| Compound | System | Method | Remark | Result |
|---|---|---|---|---|
| the reaction Zn(C2H5)(hfac)* → Zn(C2H5)* + hfac* on Rh(111) | hfac: hexafluoroacetylacetonate | harmonic transition-state theory on r²SCAN+rVV10//rev-vdW-DF2 | the same calculation in rev-vdW-DF2 missed its lab check on barriers; the slab's lower magnetic state isn't used | log10 k<sub>fwd</sub> (s⁻¹) at 200 °C 9.2; log10 k<sub>fwd</sub> (s⁻¹) at 300 °C 9.9; log10 k<sub>fwd</sub> (s⁻¹) at 400 °C 10.3; log10 of the reverse reaction rate per site in s⁻¹ at unit coverages and 300 °C 11.5; log10 of the reactive sticking coefficient at 300 °C 0.0 |
| the reaction Mo(CO)6* → Mo(CO)5* + CO* on Mo(321) | - | harmonic transition-state theory on RPBE//rev-vdW-DF2 | no saddle, as the path falls straight to the products | log10 k<sub>fwd</sub> (s⁻¹) at 200 °C 10.6; log10 k<sub>fwd</sub> (s⁻¹) at 300 °C 11.1; log10 k<sub>fwd</sub> (s⁻¹) at 400 °C 11.4; log10 of the reverse reaction rate per site in s⁻¹ at unit coverages and 300 °C 2.9; log10 of the reactive sticking coefficient at 300 °C 0.0 |
| reaction Ru(C2H5)Cp(CO)2* → Ru(cyclo[CCHCHCHCH])(C2H5)(CO)2* + H* on Ru(0001) | - | harmonic transition-state theory on r²SCAN+rVV10//rev-vdW-DF2 | the same calculation in rev-vdW-DF2 missed its lab check on barriers | log10 k<sub>fwd</sub> (s⁻¹) at 200 °C 13.0; log10 k<sub>fwd</sub> (s⁻¹) at 300 °C 13.0; log10 k<sub>fwd</sub> (s⁻¹) at 400 °C 13.0; log10 of the reactive sticking coefficient at 300 °C 0.0 |
| the reaction Al(CH3CH(CH2)CH3)3* → Al(CH3CH(CH2)CH3)2* + CH3CH(CH2)CH3* on Al-terminated θ-CuAl2(001) precovered with 21.9 Cu per nm² | 1.83 nm² cell | harmonic transition-state theory on r²SCAN+rVV10//rev-vdW-DF2 | the same calculation in rev-vdW-DF2 missed its lab check on clean surfaces' barriers; the layer has a lower arrangement that the search missed; the layer is metastable; may be too fast, as any rise to the separated fragments isn't counted | log10 k<sub>fwd</sub> (s⁻¹) at 200 °C 11.0; log10 k<sub>fwd</sub> (s⁻¹) at 300 °C 11.4; log10 k<sub>fwd</sub> (s⁻¹) at 400 °C 11.6; log10 of the reactive sticking coefficient at 300 °C 0.0 |
| dissociation of adsorbed N(CH<sub>3</sub>)<sub>2</sub> into adsorbed CH<sub>3</sub>NCH<sub>2</sub> and H on Si/Ti-terminated C54 TiSi<sub>2</sub>(131) (a < b < c setting) | - | harmonic transition-state theory on RPBE//rev-vdW-DF2 | - | log10 k<sub>fwd</sub> (s⁻¹) at 200 °C -2.8; log10 k<sub>fwd</sub> (s⁻¹) at 300 °C -0.4; log10 k<sub>fwd</sub> (s⁻¹) at 400 °C 1.4; log10 of the reverse reaction rate per site in s⁻¹ at unit coverages and 300 °C 3.4 |
| AlH(CH3)2* + RuF5* → AlH(CH3)2F* + RuF4* on RuAl(100) (Al termination) | - | harmonic transition-state theory on rev-vdW-DF2 | this method missed its lab check on barriers | 200 °C forward rate constant per site at unit coverages, log10(k/s⁻¹) 7.7; 300 °C forward rate constant per site at unit coverages, log10(k/s⁻¹) 8.7; 400 °C forward rate constant per site at unit coverages, log10(k/s⁻¹) 9.5; log10 of the reverse reaction rate per site in s⁻¹ at unit coverages and 300 °C -9.7 |
| bond scission of adsorbed CH<sub>3</sub>CH(CH)NC(CH<sub>3</sub>)N that gives CH<sub>3</sub>CH(C)NC(CH<sub>3</sub>)N* and H* on cobalt (0001) | - | harmonic transition-state theory on RPBE//rev-vdW-DF2 | - | log10 k<sub>fwd</sub> (s⁻¹) at 200 °C 7.7; log10 k<sub>fwd</sub> (s⁻¹) at 300 °C 8.7; log10 k<sub>fwd</sub> (s⁻¹) at 400 °C 9.4; log10 of the reverse reaction rate per site in s⁻¹ at unit coverages and 300 °C 4.4 |
| bond scission of adsorbed CH<sub>3</sub>CH<sub>2</sub>CH<sub>2</sub>CH<sub>2</sub> that gives CH<sub>3</sub>CH<sub>2</sub>CH<sub>2</sub>CH* and H* on iridium (111) | - | harmonic transition-state theory on optB88-vdW//rev-vdW-DF2 | the same calculation in rev-vdW-DF2 missed its lab check on barriers | log10 k<sub>fwd</sub> (s⁻¹) at 200 °C 9.1; log10 k<sub>fwd</sub> (s⁻¹) at 300 °C 9.8; log10 k<sub>fwd</sub> (s⁻¹) at 400 °C 10.3; log10 of the reverse reaction rate per site in s⁻¹ at unit coverages and 300 °C 8.2 |
| dissociation of adsorbed Ti(NH)I<sub>3</sub> into adsorbed TiNI<sub>3</sub> and H on the N/Ti-terminated TiN(100) surface | - | harmonic transition-state theory on RPBE//rev-vdW-DF2 | - | log10 k<sub>fwd</sub> (s⁻¹) at 200 °C -3.5; log10 k<sub>fwd</sub> (s⁻¹) at 300 °C -0.7; log10 k<sub>fwd</sub> (s⁻¹) at 400 °C 1.3; log10 of the reverse reaction rate per site in s⁻¹ at unit coverages and 300 °C 6.6 |
| dissociation of adsorbed Al(CH<sub>3</sub>)F<sub>2</sub> into adsorbed Al(CH<sub>3</sub>)F and F on the Al/Co-terminated CoAl(110) surface | - | harmonic transition-state theory on RPBE//rev-vdW-DF2 | - | log10 k<sub>fwd</sub> (s⁻¹) at 200 °C 6.5; log10 k<sub>fwd</sub> (s⁻¹) at 300 °C 7.7; log10 k<sub>fwd</sub> (s⁻¹) at 400 °C 8.6; log10 of the reverse reaction rate per site in s⁻¹ at unit coverages and 300 °C 11.9; log10 of the reactive sticking coefficient at 300 °C -2.0 |
| the reaction Ni(cyclo[CCHCHCHCH])(Cp)* → Ni(Cp)* + cyclo[CCHCHCHCH]* on Si-terminated NiSi2(111) | - | harmonic transition-state theory on r²SCAN+rVV10//rev-vdW-DF2 | the same calculation in rev-vdW-DF2 missed its lab check on barriers | log10 k<sub>fwd</sub> (s⁻¹) at 200 °C 9.6; log10 k<sub>fwd</sub> (s⁻¹) at 300 °C 10.0; log10 k<sub>fwd</sub> (s⁻¹) at 400 °C 10.3; log10 of the reverse reaction rate per site in s⁻¹ at unit coverages and 300 °C 3.4 |
| dissociation of adsorbed HCN into adsorbed CH and N on the Al/Ni-terminated NiAl(110) surface | - | harmonic transition-state theory on rev-vdW-DF2 | this method missed its lab check on barriers | log10 k<sub>fwd</sub> (s⁻¹) at 200 °C -0.7; log10 k<sub>fwd</sub> (s⁻¹) at 300 °C 1.7; log10 k<sub>fwd</sub> (s⁻¹) at 400 °C 3.3; log10 of the reverse reaction rate per site in s⁻¹ at unit coverages and 300 °C 0.4; log10 of the reactive sticking coefficient at 300 °C -4.8 |